DFT results

When the gas-phase reaction SiH3(iBu) → SiH4 + Me2C=CH2 is calculated with transition-state theory on CCSD(T)//PBE0-D3(BJ) (remark: not checked against measurements), the log10 of the high-pressure rate constant in s⁻¹ (200 °C) is -21.4, the log10 of the high-pressure rate constant in s⁻¹ (300 °C) is -15.5 and the log10 of the high-pressure rate constant in s⁻¹ (400 °C) is -11.3.
When the gas-phase reaction BMe2Et → BHMe2 + C2H4 is calculated with transition-state theory on CCSD(T)//ωB97M-V (remark: not checked against measurements), the log10 of the high-pressure rate constant in s⁻¹ (200 °C) is -4.6, the log10 of the high-pressure rate constant in s⁻¹ (300 °C) is -1.6 and the log10 of the high-pressure rate constant in s⁻¹ (400 °C) is 0.5.
We ran transition-state theory on r2SCAN-D4//PBE0-D3(BJ) on the gas-phase reaction PH2(NEtMe) → PH + HNEtMe (remark: not checked against measurements; the products need a change of spin) and found that its log10 of the high-pressure rate constant in s⁻¹ (200 °C) is -9.2, its log10 of the high-pressure rate constant in s⁻¹ (300 °C) is -5.2 and its log10 of the high-pressure rate constant in s⁻¹ (400 °C) is -2.5.
When the gas-phase reaction W(NMe2)5 → WH(NMe2)4 + MeN=CH2 is calculated with transition-state theory on PBE0-D3(BJ) (remark: not checked against measurements), the log10 of the high-pressure rate constant in s⁻¹ (200 °C) is -1.8, the log10 of the high-pressure rate constant in s⁻¹ (300 °C) is 0.9 and the log10 of the high-pressure rate constant in s⁻¹ (400 °C) is 2.8.
We ran transition-state theory on r2SCAN-D4//PBE0-D3(BJ) on the gas-phase reaction InH2(OMe) → InH + MeOH (remark: not checked against measurements) and found that its log10 of the high-pressure rate constant in s⁻¹ (200 °C) is -4.5, its log10 of the high-pressure rate constant in s⁻¹ (300 °C) is -1.3 and its log10 of the high-pressure rate constant in s⁻¹ (400 °C) is 0.9.
We ran transition-state theory on ωB97M(2)//PBE0-D3(BJ) on the gas-phase reaction Mg(nPr)2 → MgH(nPr) + propene (remark: not checked against measurements) and found that its log10 of the high-pressure rate constant in s⁻¹ (200 °C) is -2.0, its log10 of the high-pressure rate constant in s⁻¹ (300 °C) is 0.7 and its log10 of the high-pressure rate constant in s⁻¹ (400 °C) is 2.6.
We ran transition-state theory on ωB97M(2)//ωB97M-V on the gas-phase reaction CrO2Et2 → CrO2HEt + C2H4 (remark: not checked against measurements) and found that its log10 of the high-pressure rate constant in s⁻¹ (200 °C) is -0.6, its log10 of the high-pressure rate constant in s⁻¹ (300 °C) is 1.9 and its log10 of the high-pressure rate constant in s⁻¹ (400 °C) is 3.6.
We ran transition-state theory on ωB97M(2)//PBE0-D3(BJ) on the gas-phase reaction InMe2(NHtBu) → InMe2(NH2) + Me2C=CH2 (remark: not checked against measurements) and found that its log10 of the high-pressure rate constant in s⁻¹ (200 °C) is -17.1, its log10 of the high-pressure rate constant in s⁻¹ (300 °C) is -11.8 and its log10 of the high-pressure rate constant in s⁻¹ (400 °C) is -8.0.
We ran transition-state theory on ωB97M(2)//PBE0-D3(BJ) on the gas-phase reaction Si(NMe2)3(OMe) → SiH(NMe2)3 + HCHO (remark: not checked against measurements) and found that its log10 of the high-pressure rate constant in s⁻¹ (200 °C) is -22.4, its log10 of the high-pressure rate constant in s⁻¹ (300 °C) is -16.3 and its log10 of the high-pressure rate constant in s⁻¹ (400 °C) is -12.0.
When the gas-phase reaction GaMe2(NEt2) → GaMe2(NHEt) + C2H4 is calculated with transition-state theory on ωB97M(2)//PBE0-D3(BJ) (remark: not checked against measurements), the log10 of the high-pressure rate constant in s⁻¹ (200 °C) is -18.4, the log10 of the high-pressure rate constant in s⁻¹ (300 °C) is -12.7 and the log10 of the high-pressure rate constant in s⁻¹ (400 °C) is -8.8.
When the gas-phase reaction SiEtCl3 → SiHCl3 + C2H4 is calculated with transition-state theory on ωB97M-V//PBE0-D3(BJ) (remark: not checked against measurements), the log10 of the high-pressure rate constant in s⁻¹ (200 °C) is -26.4, the log10 of the high-pressure rate constant in s⁻¹ (300 °C) is -19.6 and the log10 of the high-pressure rate constant in s⁻¹ (400 °C) is -14.8.
We ran transition-state theory on PBE0-D3(BJ) on the gas-phase reaction SeH(vinyl) → SeH2 + C2H2 (remark: not checked against measurements) and found that its log10 of the high-pressure rate constant in s⁻¹ (200 °C) is -22.1, its log10 of the high-pressure rate constant in s⁻¹ (300 °C) is -15.6 and its log10 of the high-pressure rate constant in s⁻¹ (400 °C) is -11.1.
When the gas-phase reaction Hf(NEtMe)(OMe)3 → HfH(OMe)3 + MeN=CHMe is calculated with transition-state theory on r2SCAN-D4//PBE0-D3(BJ) (remark: not checked against measurements; the saddle lies below the separated products), the log10 of the high-pressure rate constant in s⁻¹ (200 °C) is -5.3, the log10 of the high-pressure rate constant in s⁻¹ (300 °C) is -2.2 and the log10 of the high-pressure rate constant in s⁻¹ (400 °C) is 0.1.
We ran transition-state theory on CCSD(T)//PBE0-D3(BJ) on the gas-phase reaction SnH3(NHMe) → SnH4 + HN=CH2 (remark: not checked against measurements) and found that its log10 of the high-pressure rate constant in s⁻¹ (200 °C) is -18.0, its log10 of the high-pressure rate constant in s⁻¹ (300 °C) is -12.6 and its log10 of the high-pressure rate constant in s⁻¹ (400 °C) is -8.8.
When the gas-phase reaction BEt3 → BHEt2 + C2H4 is calculated with transition-state theory on PBE0-D3(BJ)//ωB97M-V (remark: not checked against measurements; the saddle lies below the separated products), the log10 of the high-pressure rate constant in s⁻¹ (200 °C) is -3.1, the log10 of the high-pressure rate constant in s⁻¹ (300 °C) is -0.3 and the log10 of the high-pressure rate constant in s⁻¹ (400 °C) is 1.7.
We ran transition-state theory on r2SCAN-D4//PBE0-D3(BJ) on the gas-phase reaction Y(iBu)3 → YH(iBu)2 + Me2C=CH2 (remark: not checked against measurements; the saddle lies below the separated products) and found that its log10 of the high-pressure rate constant in s⁻¹ (200 °C) is 7.2, its log10 of the high-pressure rate constant in s⁻¹ (300 °C) is 8.3 and its log10 of the high-pressure rate constant in s⁻¹ (400 °C) is 9.1.
When the gas-phase reaction TaCl4(OiPr) → TaCl4(OH) + propene is calculated with transition-state theory on ωB97M(2)//PBE0-D3(BJ) (remark: not checked against measurements), the log10 of the high-pressure rate constant in s⁻¹ (200 °C) is -2.7, the log10 of the high-pressure rate constant in s⁻¹ (300 °C) is 0.2 and the log10 of the high-pressure rate constant in s⁻¹ (400 °C) is 2.3.
When the gas-phase reaction W(OiPr)5 → WH(OiPr)4 + Me2CO is calculated with transition-state theory on ωB97M-V//PBE0-D3(BJ) (remark: not checked against measurements; the saddle lies below the separated products), the log10 of the high-pressure rate constant in s⁻¹ (200 °C) is -4.0, the log10 of the high-pressure rate constant in s⁻¹ (300 °C) is -1.0 and the log10 of the high-pressure rate constant in s⁻¹ (400 °C) is 1.1.
When the gas-phase reaction AlH2(iBu) → AlH3 + Me2C=CH2 is calculated with transition-state theory on ωB97M(2)//PBE0-D3(BJ) (remark: not checked against measurements; the saddle lies below the separated products), the log10 of the high-pressure rate constant in s⁻¹ (200 °C) is 1.4, the log10 of the high-pressure rate constant in s⁻¹ (300 °C) is 3.4 and the log10 of the high-pressure rate constant in s⁻¹ (400 °C) is 4.8.
We ran transition-state theory on ωB97M-V//PBE0-D3(BJ) on the gas-phase reaction Hf(NHMe)4 → HfH(NHMe)3 + HN=CH2 (remark: not checked against measurements; the saddle lies below the separated products) and found that its log10 of the high-pressure rate constant in s⁻¹ (200 °C) is -6.6, its log10 of the high-pressure rate constant in s⁻¹ (300 °C) is -3.2 and its log10 of the high-pressure rate constant in s⁻¹ (400 °C) is -0.9.
We ran transition-state theory on ωB97M-V//PBE0-D3(BJ) on the gas-phase reaction SnCl3(NHiPr) → SnCl3(NH2) + propene (remark: not checked against measurements) and found that its log10 of the high-pressure rate constant in s⁻¹ (200 °C) is -20.1, its log10 of the high-pressure rate constant in s⁻¹ (300 °C) is -14.2 and its log10 of the high-pressure rate constant in s⁻¹ (400 °C) is -10.0.
When the gas-phase reaction WO2(OtBu)2 → WO2(OH)(OtBu) + Me2C=CH2 is calculated with transition-state theory on r2SCAN-D4//ωB97M-V (remark: not checked against measurements), the log10 of the high-pressure rate constant in s⁻¹ (200 °C) is -3.8, the log10 of the high-pressure rate constant in s⁻¹ (300 °C) is -0.7 and the log10 of the high-pressure rate constant in s⁻¹ (400 °C) is 1.5.
We ran transition-state theory on PBE0-D3(BJ) on the gas-phase reaction GaCl2(OMe) → GaHCl2 + HCHO (remark: not checked against measurements) and found that its log10 of the high-pressure rate constant in s⁻¹ (200 °C) is -5.0, its log10 of the high-pressure rate constant in s⁻¹ (300 °C) is -1.9 and its log10 of the high-pressure rate constant in s⁻¹ (400 °C) is 0.3.
When the gas-phase reaction Nb(NtBu)(OiPr)3 → Nb(NtBu)H(OiPr)2 + Me2CO is calculated with transition-state theory on ωB97M(2)//PBE0-D3(BJ) (remark: not checked against measurements; the saddle lies below the separated products), the log10 of the high-pressure rate constant in s⁻¹ (200 °C) is -6.4, the log10 of the high-pressure rate constant in s⁻¹ (300 °C) is -2.8 and the log10 of the high-pressure rate constant in s⁻¹ (400 °C) is -0.3.